Calculated properties

At the r²SCAN level, Ba<sub>2</sub>BiLuO<sub>6</sub> [R-3] shows a theoretical density of 8.09 g/cm³, an energy relative to the most stable decomposition products of -98 meV atom⁻¹ and a cohesive energy of the solid of 5.45 eV atom⁻¹. According to r²SCAN, ScTiO [P4/nmm] has a shear modulus μ of 75 GPa and a Young's modulus (Y) of 193 GPa. According to r²SCAN, ZrRh2Au [P4/mmm] has a net transport spin polarization along the majority-spin direction of -19 %, a min. plasma freq. over all directions of 3.99 eV, a largest principal plasma frequency of 4.39 eV, a ρ<sub>0λ</sub> of 12.2 10⁻¹⁶ Ω m², a (ρλ)_min (best transport axis) of 11.1 10⁻¹⁶ Ω m² and a (ρλ)_max (worst axis) of 15.5 10⁻¹⁶ Ω m². At the AMSET without the carriers' screening of phonons (r²SCAN's bands fitted to HSE06's, with spin-orbit coupling) level, Sc2O2S [P63/mmc] shows a POP share of the total electron scattering rate at 600 K (pure crystal) of 100 %, an n-type power factor anisotropy at 600 K (AMSET, best-axis peak over worst-axis value at the same doping) of 1.7, a peak n-type thermoelectric power factor S²σ at 600 K along the most favorable axis, from AMSET of 6.4 μW/(cm K²), an electrical conductivity at an electron concentration of 10¹⁹ cm⁻³ and 600 K (AMSET) of 18 S/cm and a μ<sub>e</sub> (n = 10¹⁹ cm⁻³, 600 K, AMSET) of 11 cm²/(V s).